When BaSr3In4As2P2 (Cm) (2 + 2 superlattice) is calculated with r²SCAN, the average nearest-neighbor distance for phosphorus atoms is 2.469 Å and the average nearest-neighbor distance for arsenic atoms is 2.539 Å.